Computed values

## trigonal GaBN<sub>2</sub>(11-20) surface [P3m1], film 7.2 angstroms in thickness
DFT (r2SCAN) results
electron affinity: 3.0 eV

## monoclinic CoAl<sub>6</sub>(001) surface [C2/m], film 6.3 angstroms in thickness
DFT (r2SCAN) results
work function: 4.1 eV

## Mg2ZnCd3SSe5 [P3m1]
PET-OMAD-S (machine-learned potential) results
bulk modulus: 51 GPa

## monoclinic ZrTa<sub>5</sub>C<sub>6</sub> [C2/m]
PET-MAD-S 1.6 (machine-learned potential) results
shear modulus (Hill average): 146.6 GPa
Young's modulus (Hill average): 367.2 GPa
Poisson's ratio (Hill average): 0.252
longitudinal speed of sound in a polycrystal: 5.843 km/s
transverse speed of sound in a polycrystal: 3.363 km/s
elastic Debye temperature: 494.1 K

## cubic HfTa<sub>3</sub>C<sub>4</sub> [Pm-3m], neutral V<sub>C</sub> (next to 2 Hf and 4 Ta), 32-atom supercell, referenced to the pure elements
RPBE results
remark: doubtful: it includes the strain energy of another functional's geometry
formation energy: 0.7 eV

## rhombohedral ordered Ga<sub>0.5</sub>Al<sub>0.5</sub>As<sub>0.5</sub>Sb<sub>0.5</sub> [R3m]
PET-OMAD-S (machine-learned potential) results
lowest optical phonon at the zone centre (negative if imaginary): 52.70 cm⁻¹

## Ir4ZnAlB4 [C2/m]
DFT (PBEsol) results
lattice constant a: 12.60 Å
lattice constant b: 2.907 Å
lattice constant c: 6.246 Å
density: 13.55 g/cm³
mean distance to the nearest neighbour: 2.234 Å
β of the conventional cell: 104.4 °

## orthorhombic Co<sub>2</sub>PtPd [Pmmm]
PET-OMat-S (machine-learned potential) results
shear modulus (Hill average): 88.77 GPa
Young's modulus (Hill average): 222.2 GPa
Poisson's ratio (Hill average): 0.252
longitudinal speed of sound in a polycrystal: 4.532 km/s
transverse speed of sound in a polycrystal: 2.611 km/s
elastic Debye temperature: 363.7 K

## orthorhombic HfSiO<sub>4</sub>(100) surface [Pmn2<sub>1</sub>], film 4.5 angstroms in thickness
revPBE results
computed smallest direct gap: 3.155 eV

## rhombohedral PtCoOSe [R3m]
DFT (PBE) results
lattice constant a: 3.139 Å
lattice constant c: 20.00 Å
density: 10.19 g/cm³
mean distance to the nearest neighbour: 2.075 Å
shortest distance between two atoms: 1.998 Å

## Sc2O2Se [I4/mmm]
DFT (PBE) results
lattice constant a: 3.629 Å
lattice constant c: 11.40 Å
density: 4.444 g/cm³
mean distance to the nearest neighbour: 2.295 Å
mean distance from Sc to its 4 nearest neighbours: 2.080 Å

## rhombohedral Ag<sub>2</sub>SiTeO<sub>6</sub> [R3], Bi<sub>Si</sub>, sublattice concentration 1/4
DFT-LDA results
computed widest gap near the Fermi level: 0.796 eV
computed gap between filled and empty levels: 0.000 eV

## ScBi2FeO6 [R3], Cl substituting for O (site 1 of 2), 4.17% Cl
DFT (PBEsol) results
remark: not the ground state
net spin moment of the cell: 19 μB
largest spin moment on one atom: 3.487 μB

## rhombohedral NiSnAs<sub>2</sub>(11-20) surface [R3m], film 6.0 angstroms in thickness
DFT (PBE) results
surface energy: 0.5 J/m2

## Li2AuAlAs2 [No. 160], neutral Au on the Al site, 24-atom supercell
revPBE+D3(BJ) results
density of states within about 0.4 eV of the Fermi level: 0.180 states/eV per atom

## monoclinic NaFeO<sub>2</sub> [C2/m], neutral V<sub>Fe</sub>, 32-atom supercell, referenced to the pure elements
BLYP results
remark: doubtful: it includes the strain energy of another functional's geometry
formation energy: 2.2 eV

## rhombohedral ScZnInO<sub>4</sub> [R3m], Au<sub>Zn</sub>, sublattice concentration 1/4
DFT (PBEsol) results
net spin moment of the cell: 1 μB
largest spin moment on one atom: 0.301 μB

## rock-salt LiCl(001) surface [Fm-3m], film 7.7 angstroms in thickness
DFT (PBE) results
computed band gap: 5.7 eV
experiment: bulk LiCl (Fm-3m): band gap 9.33 eV

## cubic ordered Ba<sub>0.5</sub>Sr<sub>0.5</sub>Zr<sub>0.5</sub>Ti<sub>0.5</sub>O<sub>3</sub> [F-43m]
rSCAN results
hole mass (harmonic mean over directions): 1.234 m_e

## Ga4PAs2Sb [Cm], (010) surface, 8.2 Å film
DFT (PBE) results
ionization energy: 4.9 eV

## orthorhombic ordered Ge<sub>0.5</sub>Si<sub>0.5</sub>O<sub>2</sub> [Cmmm]
DFT (PBEsol) results
volume: 9 Å³/atom

## orthorhombic HfTe<sub>5</sub> [Cmcm], neutral V<sub>Te</sub> (next to 1 Hf and 5 Te), 36-atom simulation cell
hybrid DFT (HSE06) results
largest spin moment on one atom: 0.000 μB

## CoFe, (110) film, about 8 Å thick
DFT (PBEsol) results
density of states within about 0.2 eV of the Fermi level: 0.705 states/eV per atom
spin polarisation near the Fermi level: -56.04 %
largest spin moment on one atom: 2.831 μB

## tetragonal IrCoCdSi [P4mm]
optB88-vdW results
net magnetic moment: 0.0 μB/atom

## NaLi2CuTiSe4 [P-42m]
DFT-LDA results
mean electron effective mass: 1.11 m_e

## Ga<sub>6</sub>TeSe<sub>2</sub>S<sub>3</sub>, isolated sheet
HSE06@PBE results
remark: doubtful
ionization energy: 6.5 eV

## monoclinic Ta<sub>2</sub>SeS<sub>4</sub> [C2/m]
PBE+D3(BJ) results
volume: 20 Å³/atom

## tetragonal YSc<sub>2</sub>N<sub>3</sub>(110) surface [I4/mmm], film 9.3 angstroms in thickness
DFT (PBEsol) results
work function: 3.3 eV

## tetragonal ZnS(001) surface [P4<sub>2</sub>/mnm], film 7.6 angstroms in thickness
DFT (PBE) results
ionization energy: 6.2 eV
experiment: ZnS (phase not stated): ionisation energy 7.5 eV (photothreshold)

## low quartz (SiO<sub>2</sub>), (0001) slab, film 7.4 angstroms in thickness
PBEsol+D3(BJ) results
ionization energy: 8.5 eV
experiment: SiO2 (amorphous): ionisation energy 9.4 eV

## AlCu, (110)-oriented film, ~14 Å thick, outermost Al replaced by Sn
DFT (PBEsol) results
mean distance to the nearest neighbour: 2.550 Å
height between the outermost atoms: 13.20 Å
distance from a replaced site to the nearest atom of the rest of the film: 2.694 Å

## orthorhombic Nb<sub>2</sub>VSn(010) surface [Ama2], film 7.3 angstroms in thickness
DFT (PBE) results
work function: 4.4 eV